Calculated properties

Within PBEsol, Zn3HgS2Se2 in C2 (remark: doubtful) is found to have a one-third of the trace of the high-frequency dielectric tensor of 7.882 and a directionally averaged long-wavelength refractive index of 2.807.
Within optB86b-vdW, V2Ni in Fmmm (remark: without LO-TO splitting) is found to have a top zone-centre optical mode of 292 cm-1.
RbNaAuSb in Ama2 was studied in r2SCAN+D4 (remark: doubtful), where its one-third of the trace of the high-frequency dielectric tensor equals 8.035 and its directionally averaged long-wavelength refractive index equals 2.835.
GaAl4N5 in I4/m was studied in PBEsol, where its bulk modulus B0 equals 257 GPa.
Within MACE-MPA-0 (machine-learned potential), defect chalcopyrite CoGa2S4 (remark: without LO-TO splitting) is found to have a top zone-centre optical mode of 331 cm-1.
Within PET-OMat-S (machine-learned potential), Cu2CdGeSe3S in P1, No. 1 is found to have a bulk modulus B0 of 58 GPa.
Ba4O3 in P-43m was studied in mBEEF, where its heat of formation equals -2.4 eV atom⁻¹.
GaAlInBP4 in Pm, No. 6 was studied in r2SCAN+D4 (remark: doubtful: it includes the strain energy of another functional's geometry), where its mixing energy relative to GaAl2BP4 and GaIn2BP4 in the Amm2 structure equals 13.84 meV atom⁻¹.